First-principles data

Crystal	Case	Method	Remark	Result
gas-phase proton-transfer reaction ScCl3 + H2O2 → Sc(OOH)Cl2 + HCl	-	collision-limit rate theory on PBE0-D3(BJ)//ωB97X-D3(BJ)	the same calculation in ωB97M-V missed its lab check on rates; no saddle was found, and the real rate may be far lower	log10 of an upper limit on the rate constant (cm³ molecule⁻¹ s⁻¹) at 100 °C in the high-pressure limit -9.4; log10 of an upper limit on the rate constant (cm³ molecule⁻¹ s⁻¹) at 200 °C in the high-pressure limit -9.4; log10 of an upper limit on the rate constant (cm³ molecule⁻¹ s⁻¹) at 300 °C in the high-pressure limit -9.4; log10 of an upper limit on the rate constant (cm³ molecule⁻¹ s⁻¹) at 400 °C in the high-pressure limit -9.4
metathesis reaction NbF5 + AlCl3 → NbClF4 + AlCl2F in the gas phase	-	collision-limit rate theory on PBE0-D3(BJ)//ωB97X-D3(BJ)	not checked against measurements; no saddle was found, and the real rate may be far lower; the pair may be trapped as a complex	log10 of an upper limit on the rate constant (cm³ molecule⁻¹ s⁻¹) at 100 °C in the high-pressure limit -9.9; log10 of an upper limit on the rate constant (cm³ molecule⁻¹ s⁻¹) at 200 °C in the high-pressure limit -9.7; log10 of an upper limit on the rate constant (cm³ molecule⁻¹ s⁻¹) at 300 °C in the high-pressure limit -9.7; log10 of an upper limit on the rate constant (cm³ molecule⁻¹ s⁻¹) at 400 °C in the high-pressure limit -9.6
metathesis reaction Ga(CH3)3 + AlH(CH3)2 → GaH(CH3)2 + Al(CH3)3 in the gas phase	-	collision-limit rate theory on PBE0-D3(BJ)//ωB97X-D3(BJ)	not checked against measurements; no saddle was found, and the real rate may be far lower	log10 of an upper limit on the rate constant (cm³ molecule⁻¹ s⁻¹) at 100 °C in the high-pressure limit -9.5; log10 of an upper limit on the rate constant (cm³ molecule⁻¹ s⁻¹) at 200 °C in the high-pressure limit -9.4; log10 of an upper limit on the rate constant (cm³ molecule⁻¹ s⁻¹) at 300 °C in the high-pressure limit -9.4; log10 of an upper limit on the rate constant (cm³ molecule⁻¹ s⁻¹) at 400 °C in the high-pressure limit -9.4
metathesis reaction Ta(CH3)3Cl2 + AlH3 → TaH(CH3)3Cl + AlH2Cl in the gas phase	-	collision-limit rate theory on r2SCAN-D4//ωB97X-D3(BJ)	not checked against measurements; no saddle was found, and the real rate may be far lower	log10 of an upper limit on the rate constant (cm³ molecule⁻¹ s⁻¹) at 100 °C in the high-pressure limit -11.2; log10 of an upper limit on the rate constant (cm³ molecule⁻¹ s⁻¹) at 200 °C in the high-pressure limit -10.4; log10 of an upper limit on the rate constant (cm³ molecule⁻¹ s⁻¹) at 300 °C in the high-pressure limit -10.0; log10 of an upper limit on the rate constant (cm³ molecule⁻¹ s⁻¹) at 400 °C in the high-pressure limit -9.7
gas-phase proton-transfer reaction IrCl(CO)3 + CH3OH → Ir(CH3O)(CO)3 + HCl	-	collision-limit rate theory on ωB97M-V//ωB97X-D3(BJ)	this method missed its lab check on rates; no saddle was found, and the real rate may be far lower	log10 of an upper limit on the rate constant (cm³ molecule⁻¹ s⁻¹) at 100 °C in the high-pressure limit -23.1; log10 of an upper limit on the rate constant (cm³ molecule⁻¹ s⁻¹) at 200 °C in the high-pressure limit -20.3; log10 of an upper limit on the rate constant (cm³ molecule⁻¹ s⁻¹) at 300 °C in the high-pressure limit -18.5; log10 of an upper limit on the rate constant (cm³ molecule⁻¹ s⁻¹) at 400 °C in the high-pressure limit -17.2
gas-phase reaction MoO2Br2 + Si(OSiH3)3 → MoOBr2 + Si(O)(OSiH3)3	second reactant: a molecular model of an E′ centre, which is a threefold Si with an unpaired electron; surface modeled: silica	collision-limit rate theory on PW6B95-D3(BJ)//ωB97X-D3(BJ)	not checked against measurements; no saddle was found, and the real rate may be far lower; the pair has a much lower bound form, so the molecule may stay on the site instead; the pair may be trapped as a complex	log10 of an upper limit on the rate constant (cm³ molecule⁻¹ s⁻¹) at 100 °C in the high-pressure limit -19.9; log10 of an upper limit on the rate constant (cm³ molecule⁻¹ s⁻¹) at 200 °C in the high-pressure limit -17.4; log10 of an upper limit on the rate constant (cm³ molecule⁻¹ s⁻¹) at 300 °C in the high-pressure limit -15.8; log10 of an upper limit on the rate constant (cm³ molecule⁻¹ s⁻¹) at 400 °C in the high-pressure limit -14.7
the gas-phase protolysis ZnCl2 + HN(CH3)2 → Zn(N(CH3)2)Cl + HCl	-	collision-limit rate theory on PBE0-D3(BJ)//ωB97X-D3(BJ)	the same calculation in ωB97M-V missed its lab check on rates; no saddle was found, and the real rate may be far lower	log10 of an upper limit on the rate constant (cm³ molecule⁻¹ s⁻¹) at 100 °C in the high-pressure limit -25.5; log10 of an upper limit on the rate constant (cm³ molecule⁻¹ s⁻¹) at 200 °C in the high-pressure limit -22.1; log10 of an upper limit on the rate constant (cm³ molecule⁻¹ s⁻¹) at 300 °C in the high-pressure limit -19.9; log10 of an upper limit on the rate constant (cm³ molecule⁻¹ s⁻¹) at 400 °C in the high-pressure limit -18.3
metathesis reaction TaI5 + BH3 → TaHI4 + BH2I in the gas phase	-	collision-limit rate theory on r2SCAN-D4//ωB97X-D3(BJ)	not checked against measurements; no saddle was found, and the real rate may be far lower; one step's saddle wasn't found in DFT	log10 of an upper limit on the rate constant (cm³ molecule⁻¹ s⁻¹) at 100 °C in the high-pressure limit -10.5; log10 of an upper limit on the rate constant (cm³ molecule⁻¹ s⁻¹) at 200 °C in the high-pressure limit -10.0; log10 of an upper limit on the rate constant (cm³ molecule⁻¹ s⁻¹) at 300 °C in the high-pressure limit -9.6; log10 of an upper limit on the rate constant (cm³ molecule⁻¹ s⁻¹) at 400 °C in the high-pressure limit -9.4
gas-phase ligand exchange RuCp2 + Al(CH3)3 → Ru(CH3)Cp + Al(CH3)2Cp	-	collision-limit rate theory on PBE0-D3(BJ)//ωB97X-D3(BJ)	not checked against measurements; no saddle was found, and the real rate may be far lower; one step's saddle wasn't found in DFT	log10 of an upper limit on the rate constant (cm³ molecule⁻¹ s⁻¹) at 100 °C in the high-pressure limit -48.2; log10 of an upper limit on the rate constant (cm³ molecule⁻¹ s⁻¹) at 200 °C in the high-pressure limit -39.4; log10 of an upper limit on the rate constant (cm³ molecule⁻¹ s⁻¹) at 300 °C in the high-pressure limit -33.6; log10 of an upper limit on the rate constant (cm³ molecule⁻¹ s⁻¹) at 400 °C in the high-pressure limit -29.6
metathesis reaction Ga(C2H5)3 + BH3 → GaH(C2H5)2 + BH2CH2CH3 in the gas phase	-	collision theory for hard spheres 5 Å across	not checked against measurements; no saddle was found, and the real rate may be far lower	log10 of an upper limit on the rate constant (cm³ molecule⁻¹ s⁻¹) at 100 °C in the high-pressure limit -9.2; log10 of an upper limit on the rate constant (cm³ molecule⁻¹ s⁻¹) at 200 °C in the high-pressure limit -9.2; log10 of an upper limit on the rate constant (cm³ molecule⁻¹ s⁻¹) at 300 °C in the high-pressure limit -9.1; log10 of an upper limit on the rate constant (cm³ molecule⁻¹ s⁻¹) at 400 °C in the high-pressure limit -9.1
metathesis reaction ZrF4 + BH3 → ZrHF3 + BH2F in the gas phase	-	collision-limit rate theory on CCSD(T)//ωB97X-D3(BJ)	not checked against measurements; no saddle was found, and the real rate may be far lower	log10 of an upper limit on the rate constant (cm³ molecule⁻¹ s⁻¹) at 100 °C in the high-pressure limit -18.4; log10 of an upper limit on the rate constant (cm³ molecule⁻¹ s⁻¹) at 200 °C in the high-pressure limit -16.2; log10 of an upper limit on the rate constant (cm³ molecule⁻¹ s⁻¹) at 300 °C in the high-pressure limit -14.7; log10 of an upper limit on the rate constant (cm³ molecule⁻¹ s⁻¹) at 400 °C in the high-pressure limit -13.7
SiH3 + HBr abstraction channel of the gas-phase Br + SiH4 reaction	-	collision-limit rate theory on r2SCAN-D4//ωB97X-D3(BJ)	no saddle was found, and the real rate may be far lower	log10 of an upper limit on the rate constant (cm³ molecule⁻¹ s⁻¹) at 100 °C in the high-pressure limit -9.3; log10 of an upper limit on the rate constant (cm³ molecule⁻¹ s⁻¹) at 200 °C in the high-pressure limit -9.3; log10 of an upper limit on the rate constant (cm³ molecule⁻¹ s⁻¹) at 300 °C in the high-pressure limit -9.3; log10 of an upper limit on the rate constant (cm³ molecule⁻¹ s⁻¹) at 400 °C in the high-pressure limit -9.2
metathesis reaction TaF5 + Zn(C2H5)2 → Ta(C2H5)F4 + Zn(C2H5)F in the gas phase	-	collision-limit rate theory on PBE0-D3(BJ)//ωB97X-D3(BJ)	not checked against measurements; no saddle was found, and the real rate may be far lower	log10 of an upper limit on the rate constant (cm³ molecule⁻¹ s⁻¹) at 100 °C in the high-pressure limit -15.0; log10 of an upper limit on the rate constant (cm³ molecule⁻¹ s⁻¹) at 200 °C in the high-pressure limit -13.7; log10 of an upper limit on the rate constant (cm³ molecule⁻¹ s⁻¹) at 300 °C in the high-pressure limit -12.8; log10 of an upper limit on the rate constant (cm³ molecule⁻¹ s⁻¹) at 400 °C in the high-pressure limit -12.2
gas-phase oxidative addition Rh(MeCp) + HCl → RhH(MeCp)Cl	-	collision theory for hard spheres 5 Å across	not checked against measurements; no saddle was found, and the real rate may be far lower; needs a change of spin, so may be far slower; may be far slower at low pressure	singlet-channel upper bound on log₁₀[k_∞(100 °C)/(cm³ molecule⁻¹ s⁻¹)] -9.4; singlet-channel upper bound on log₁₀[k_∞(200 °C)/(cm³ molecule⁻¹ s⁻¹)] -9.3; singlet-channel upper bound on log₁₀[k_∞(300 °C)/(cm³ molecule⁻¹ s⁻¹)] -9.3; singlet-channel upper bound on log₁₀[k_∞(400 °C)/(cm³ molecule⁻¹ s⁻¹)] -9.3
gas-phase protolytic ligand exchange between PtCl2(CO)2 and HN(CH3)2 forming Pt(N(CH3)2)Cl(CO)2 and HCl	-	collision-limit rate theory on PBE0-D3(BJ)//ωB97X-D3(BJ)	the same calculation in ωB97M-V missed its lab check on rates; no saddle was found, and the real rate may be far lower	log10 of an upper limit on the rate constant (cm³ molecule⁻¹ s⁻¹) at 100 °C in the high-pressure limit -22.5; log10 of an upper limit on the rate constant (cm³ molecule⁻¹ s⁻¹) at 200 °C in the high-pressure limit -20.0; log10 of an upper limit on the rate constant (cm³ molecule⁻¹ s⁻¹) at 300 °C in the high-pressure limit -18.3; log10 of an upper limit on the rate constant (cm³ molecule⁻¹ s⁻¹) at 400 °C in the high-pressure limit -17.2
gas-phase ligand exchange ScCp3 + AlH3 → ScHCp2 + AlH2Cp	-	collision-limit rate theory on PBE0-D3(BJ)//ωB97X-D3(BJ)	not checked against measurements; no saddle was found, and the real rate may be far lower; the pair may be trapped as a complex	log10 of an upper limit on the rate constant (cm³ molecule⁻¹ s⁻¹) at 100 °C in the high-pressure limit -9.7; log10 of an upper limit on the rate constant (cm³ molecule⁻¹ s⁻¹) at 200 °C in the high-pressure limit -9.4; log10 of an upper limit on the rate constant (cm³ molecule⁻¹ s⁻¹) at 300 °C in the high-pressure limit -9.3; log10 of an upper limit on the rate constant (cm³ molecule⁻¹ s⁻¹) at 400 °C in the high-pressure limit -9.3
metathesis reaction TiCl4 + BH3 → TiHCl3 + BH2Cl in the gas phase	-	collision-limit rate theory on PBE0-D3(BJ)//ωB97X-D3(BJ)	not checked against measurements; no saddle was found, and the real rate may be far lower	log10 of an upper limit on the rate constant (cm³ molecule⁻¹ s⁻¹) at 100 °C in the high-pressure limit -17.9; log10 of an upper limit on the rate constant (cm³ molecule⁻¹ s⁻¹) at 200 °C in the high-pressure limit -15.7; log10 of an upper limit on the rate constant (cm³ molecule⁻¹ s⁻¹) at 300 °C in the high-pressure limit -14.3; log10 of an upper limit on the rate constant (cm³ molecule⁻¹ s⁻¹) at 400 °C in the high-pressure limit -13.3
metathesis reaction YCl3 + Si2H6 → YHCl2 + SiH3SiH2Cl in the gas phase	-	collision-limit rate theory on PBE0-D3(BJ)//ωB97X-D3(BJ)	not checked against measurements; no saddle was found, and the real rate may be far lower	log10 of an upper limit on the rate constant (cm³ molecule⁻¹ s⁻¹) at 100 °C in the high-pressure limit -28.6; log10 of an upper limit on the rate constant (cm³ molecule⁻¹ s⁻¹) at 200 °C in the high-pressure limit -24.1; log10 of an upper limit on the rate constant (cm³ molecule⁻¹ s⁻¹) at 300 °C in the high-pressure limit -21.2; log10 of an upper limit on the rate constant (cm³ molecule⁻¹ s⁻¹) at 400 °C in the high-pressure limit -19.2
gas-phase ligand exchange Ni(CH2CHCH2)Cp + AlI3 → NiCpI + Al(CH2CHCH2)I2	-	collision-limit rate theory on ωB97M-V//ωB97X-D3(BJ)	not checked against measurements; no saddle was found, and the real rate may be far lower; needs a change of spin, so may be far slower	upper limit of log10 of the reaction rate constant in cm³ per molecule per second (S = 1 pathway, 100 °C, P → ∞) -11.9; upper limit of log10 of the reaction rate constant in cm³ per molecule per second (S = 1 pathway, 200 °C, P → ∞) -11.1; upper limit of log10 of the reaction rate constant in cm³ per molecule per second (S = 1 pathway, 300 °C, P → ∞) -10.6; upper limit of log10 of the reaction rate constant in cm³ per molecule per second (S = 1 pathway, 400 °C, P → ∞) -10.2
the gas-phase ligand exchange HfF4 + BH3 → HfHF3 + BH2F	-	collision-limit rate theory on CCSD(T)//ωB97X-D3(BJ)	not checked against measurements; no saddle was found, and the real rate may be far lower	log10 of an upper limit on the rate constant (cm³ molecule⁻¹ s⁻¹) at 100 °C in the high-pressure limit -17.7; log10 of an upper limit on the rate constant (cm³ molecule⁻¹ s⁻¹) at 200 °C in the high-pressure limit -15.6; log10 of an upper limit on the rate constant (cm³ molecule⁻¹ s⁻¹) at 300 °C in the high-pressure limit -14.3; log10 of an upper limit on the rate constant (cm³ molecule⁻¹ s⁻¹) at 400 °C in the high-pressure limit -13.3
metathesis reaction ZrCl4 + AlH(CH3)2 → ZrHCl3 + Al(CH3)2Cl in the gas phase	-	collision-limit rate theory on r2SCAN-D4//ωB97X-D3(BJ)	not checked against measurements; no saddle was found, and the real rate may be far lower	log10 of an upper limit on the rate constant (cm³ molecule⁻¹ s⁻¹) at 100 °C in the high-pressure limit -13.1; log10 of an upper limit on the rate constant (cm³ molecule⁻¹ s⁻¹) at 200 °C in the high-pressure limit -12.1; log10 of an upper limit on the rate constant (cm³ molecule⁻¹ s⁻¹) at 300 °C in the high-pressure limit -11.5; log10 of an upper limit on the rate constant (cm³ molecule⁻¹ s⁻¹) at 400 °C in the high-pressure limit -11.0
the gas-phase ligand exchange Ni(tmeda)Cl2 + AlH(CH3)2 → NiH(tmeda)Cl + Al(CH3)2Cl	tmeda: tetramethylethylenediamine	collision-limit rate theory on PW6B95-D3(BJ)//ωB97X-D3(BJ)	not checked against measurements; no saddle was found, and the real rate may be far lower; a ground state's spin is unsure	log10 of an upper limit on the rate constant (cm³ molecule⁻¹ s⁻¹) at 100 °C in the high-pressure limit -9.6; log10 of an upper limit on the rate constant (cm³ molecule⁻¹ s⁻¹) at 200 °C in the high-pressure limit -9.5; log10 of an upper limit on the rate constant (cm³ molecule⁻¹ s⁻¹) at 300 °C in the high-pressure limit -9.5; log10 of an upper limit on the rate constant (cm³ molecule⁻¹ s⁻¹) at 400 °C in the high-pressure limit -9.5
gas-phase protolysis Co(acac)2 + N2H4 → Co(NH2NH)(acac) + Hacac	Hacac: acetylacetone (enol), acac: acetylacetonate	collision-limit rate theory on PW6B95-D3(BJ)//ωB97X-D3(BJ)	the same calculation in ωB97M-V missed its lab check on rates; no saddle was found, and the real rate may be far lower; a ground state's spin is unsure	log10 of an upper limit on the rate constant (cm³ molecule⁻¹ s⁻¹) at 100 °C in the high-pressure limit -26.6; log10 of an upper limit on the rate constant (cm³ molecule⁻¹ s⁻¹) at 200 °C in the high-pressure limit -22.4; log10 of an upper limit on the rate constant (cm³ molecule⁻¹ s⁻¹) at 300 °C in the high-pressure limit -19.7; log10 of an upper limit on the rate constant (cm³ molecule⁻¹ s⁻¹) at 400 °C in the high-pressure limit -17.7
metathesis reaction Ga(CH3)3 + Al(CH3)2Cl → Ga(CH3)2Cl + Al(CH3)3 in the gas phase	-	collision-limit rate theory on ωB97M-V//ωB97X-D3(BJ)	not checked against measurements; no saddle was found, and the real rate may be far lower	log10 of an upper limit on the rate constant (cm³ molecule⁻¹ s⁻¹) at 100 °C in the high-pressure limit -12.8; log10 of an upper limit on the rate constant (cm³ molecule⁻¹ s⁻¹) at 200 °C in the high-pressure limit -12.1; log10 of an upper limit on the rate constant (cm³ molecule⁻¹ s⁻¹) at 300 °C in the high-pressure limit -11.6; log10 of an upper limit on the rate constant (cm³ molecule⁻¹ s⁻¹) at 400 °C in the high-pressure limit -11.2